We ran optB88-vdW//r2SCAN+rVV10 on the reaction C3H9Si* + H2 → C3H10Si + H* at a full inhibitor layer of (dimethylamino)trimethylsilane (bound by SiMe3(NMe2) + H* → SiC3H9* + C2H7N; 0.7 per nm²) on methylated amorphous SiO2 as a model for SiOCH, with 2.8 Si–CH3 nm⁻² and 1.4 OH nm⁻² (cell footprint 1.45 nm²) (remark: r2SCAN+rVV10 missed its lab check on layers' densities and losses; one patch of a glass that a learned potential made; the slab may have a lower form) and found that its activation barrier from the adsorbed state is 2.59 eV, its transition-state energy relative to the separated reactants is 2.53 eV, its reaction energy to the adsorbed products, relative to the separated reactants is 0.88 eV, its overall energy change of reaction from isolated reactants to isolated products is 1.50 eV and its ΔE_des (gaseous product) is 0.63 eV.